1. bond-breaking step MoO2I2* → MoO2I* + I* on carbon-precovered molybdenum (110), 8.9 C nm⁻², in-plane cell area 1.12 nm²: harmonic transition-state theory on RPBE//rev-vdW-DF2 (remark: the layer has a lower arrangement that the search missed; the surface itself rearranges; the layer rearranges into a higher form than its reference, and a lower one may exist; may include a further rebuilding of the surface) decadic logarithm of the reactive sticking coefficient at 300 °C in the absence of blocking by the layer 0.0
2. reaction Ru(C6H6)(chd)* → Ru(cyclo[CH2CHCHCHCHCH])(C6H6)* + H* on Ru(0001) precovered with 7.5 NH per nm², 1.59 nm² cell, chd: 1,3-cyclohexadiene: harmonic transition-state theory on RPBE//rev-vdW-DF2 (remark: any barrier to entering the layer is left out; may be too fast, as any rise to the separated fragments isn't counted) decadic logarithm of the reactive sticking coefficient at 300 °C in the absence of blocking by the layer -19.9